First-principles data

When orthorhombic Ga6 N1 P5 [C222, no. 21] is calculated with GFN1-xTB (tight binding), the volume per atom is 21 Å^3/atom.
When monoclinic C1 Ge1 Si1 Sn1 [Cm, no. 8] (P = 20 GPa) is calculated with DFT (PBEsol), the volume per atom is 14 Å^3/atom.
We ran DFT (PBE) on monoclinic Al1 In1 N3 Sc1 [Cm, no. 8] and found that its volume per atom is 14 Å^3/atom.
We ran DFT (PBEsol) on orthorhombic ordered Ba0.5Ca0.5Hf0.5Zr0.5O3 [Pmmm, no. 47] (P = 6 GPa) and found that its volume per atom is 14 Å^3/atom.
When rhombohedral Al1 Cr2 Cu1 Se6 [R3, no. 146] is calculated with MACE-MPA-0 (machine-learned potential), the volume per atom is 20 Å^3/atom.
We ran r2SCAN meta-GGA on Hf2SnGeO8 [Cmmm] (+1.5% biaxial strain in the (010) plane) and found that its volume per atom is 12 Å^3/atom.
We ran PET-OMat-S (machine-learned potential) on NbTiV2Si4 [Pmmm] and found that its volume per atom is 14 Å^3/atom.
We ran PET-OMat-S (machine-learned potential) on B1 chromium monocarbide and found that its volume per atom is 8 Å^3/atom.
When hexagonal C2 Hf1 W3 [P6_3/mmc, no. 194] (under biaxial strain of +1% in the (0001) plane) is calculated with PET-OMAD-S (machine-learned potential), the volume per atom is 13 Å^3/atom.
We ran PET-OMat-S (machine-learned potential) on monoclinic In2 N7 Sc5 [C2/m, no. 12] and found that its volume per atom is 12 Å^3/atom.
When TaW3Mo2N6 [P3m1] is calculated with PET-OMat-S (machine-learned potential), the volume per atom is 10 Å^3/atom.
We ran r2SCAN+rVV10 on trigonal ordered In0.75Ga0.25Se0.75S0.25 [P3m1, no. 156] (P = 8 GPa) and found that its volume per atom is 23 Å^3/atom.